Simulation summary

PBEsol gives Ce2Ru2Zn intermetallic in Immm an atomic volume of 19 Å³/atom.
AM05 gives the vanadium germanide VGe2 in I4/mmm (remark: without LO-TO splitting) a maximum zone-center phonon frequency (no LO-TO splitting) of 248 cm⁻¹.
SOGGA11-X gives 2H-SiC in P63mc (-0.5% uniaxial strain along [11-20]) a theoretical smallest valence-to-conduction band gap at the same k-point of 7.066 eV. As measured, unstrained SiC (3C, F-43m) has a smallest direct gap of 6.0 eV (298 K).
HSE06 gives Ge1 O6 Sr2 Ti1 in Fm-3m (remark: doubtful: it includes the strain energy of another functional's geometry) a heat of formation of -2.8 eV per atom.
PBEsol gives the magnesium silver indium selenide Mg2AgInSe4 in I-42m (pressurized to 2 GPa) (remark: doubtful) a ⟨ε∞⟩ of 6.670 and a directionally averaged long-wavelength refractive index of 2.583.
PBEsol predicts that As1 La2 Sb1 in R-3m has a single-crystal elastic constant C13 of 49.17 GPa, a single-crystal elastic constant C33 of 94.77 GPa, a single-crystal elastic constant C44 of 53.74 GPa, an isotropic Poisson ratio (VRH) of 0.265, a polycrystalline P-wave velocity of 4.178 km/s and an aggregate shear-wave velocity VS of 2.364 km/s.
PBEsol+SOC gives Hf2TiMnAl3 intermetallic in P6mm (remark: doubtful) a theoretical band gap Eg of 0.0 eV.
PBEsol gives the barium niobium bismuth oxide BaNbBiO6 in P312 a heat of formation of -2.1 eV per atom.